- MoSi2 (moly disilicide) (I4/mmm), palladium at an interstitial site (Pd_i): DFT (r2SCAN) (remark: not checked against measurements; may not be converged with the cell's size) Pd defect formation energy (reference: elemental bulk Pd) 4.12 eV
- Zn interstitial in a-Ni55W45, relaxed from the largest voids, site-averaged: DFT (r2SCAN) (remark: not checked against measurements; a learned potential made the glass) formation energy in the Zn-rich limit (bulk Zn reference) -0.12 eV
- N5Ta4 (I4/m), carbon trapped by the nitrogen vacancy, the lowest of the inequivalent N sites, C coordinated by 5 Ta, vacancy formation included, C supplied by CH4 releasing H2, removed N to the pure element: PBEsol on rescaled r²SCAN geometries (remark: not checked against measurements) heat of solution without zero-point correction 3.04 eV, zero-point-corrected dissolution energy (zero-point term from r²SCAN) 2.52 eV
- AlN2Ti (I41/amd), bromine trapped by the nitrogen vacancy, Br next to 3 Al, 3 Ti and 10 N, vacancy formation included, Br from HBr releasing H2, removed N referenced to the pure element: RPBE on rescaled r²SCAN geometries (remark: not checked against measurements) heat of solution without zero-point correction 7.62 eV, zero-point-corrected dissolution energy (zero-point term from r²SCAN) 7.64 eV